PBEsol gives the band of the wag of CH2 bonded to C and Si (mixed with the rock of CH3 bonded to C; one mode per cell) at the reacting site after the step Si-H* + Si(nPr)Cl3 → Si-Si(nPr)Cl2* + HCl on hydrogen-terminated silicon (100)-(2×1) with one hydrogen atom at each end of every dimer (1.2 nm² cell) (remark: not checked against measurements; the product may have lower forms) an infrared intensity per cell for polarization perpendicular to the surface of 0.4 km/mol.